DFT (r2SCAN) predicts that trigonal CdZn3S3Te (#156) (uniaxial [1-100] strain of -0.75%) has a volume per atom of 23.1 Å3/atom.
DFT (r2SCAN) predicts that β-gallia has a ΔH_f of -2.09 eV/atom. In the lab, Ga2O3 (C2/m) shows a formation enthalpy of -1080 kJ/mol (298 K).
hybrid DFT (HSE06) predicts that chalcopyrite CuGaS2 (I-42d) (-3% uniaxial strain along [110]) has a theoretical band gap of 2.20 eV. In the lab, unstrained CuGaS2 (I-42d) shows a band gap of 2.33 eV.
hybrid DFT (HSE06) gives Na2MoO2S2 (C2/c) a density of 2.596 g/cm3, an average nearest-neighbor distance ⟨d_NN⟩ of 2.036 Å, a length of lattice vector a of 12.21 Å, a b lattice parameter of 6.809 Å, a unit cell dimension c of 9.023 Å and a conventional unit cell angle β of 125.7 °.
DFT-PBEsol gives cubic LiYPdSn (#216) a ΔH_f of -0.86 eV/atom.
SCAN+rVV10 gives KBiSSe (R3m) (remark: doubtful) a direction-averaged hole mass m_h (harmonic mean) of 1.615 mₑ.
DFT (LDA) gives NbGe2 (I4/mmm) (on the lattice of WGe2) (remark: without LO-TO splitting) a highest Γ-point phonon frequency of 251 cm^-1.
optB88-vdW predicts that monoclinic Hf3Se4Te2 (#12) ((100)-plane biaxial strain: -1.5%) has a volume per atom of 27.1 Å3/atom.
DFT-PBEsol gives Ga3AlSb4 (P-43m) (at 2 GPa) (remark: without LO-TO splitting) a highest Γ-point phonon frequency of 328 cm^-1.
hybrid DFT (HSE06) predicts that trigonal CaSn2S3 (#164) (keeping the CaSn2Se3 lattice) (remark: without LO-TO splitting) has a highest Γ-point phonon frequency of 234 cm^-1.
SevenNet-0 (machine-learned potential) gives tetragonal FeRu3Al4 (#123) (keeping the FeNi3Al4 lattice) a lowest zone-centre optic mode frequency (negative when imaginary) of 92.77 cm^-1.
DFT (r2SCAN) gives tetragonal CsRbLi2Te2 (#99) a direction-averaged hole mass m_h (harmonic mean) of 0.802 mₑ.
DFT (LDA) gives tetragonal AuIn3P2Te2 (#115) a lowest zone-centre optic mode frequency (negative when imaginary) of 19.05 cm^-1.
DFT (r2SCAN) predicts that tetragonal CaLiBi (#139) (keeping the CaMgBi lattice) (remark: without LO-TO splitting) has a highest Γ-point phonon frequency of 286 cm^-1.
PET-OMat-S (machine-learned potential) gives V8Au (I4/mmm) (+2% biaxial strain in the (001) plane) a lowest zone-centre optic mode frequency (negative when imaginary) of 97.96 cm^-1.
DFT (r2SCAN) gives rhombohedral Hf3S (#167) (remark: without LO-TO splitting) a highest Γ-point phonon frequency of 413 cm^-1.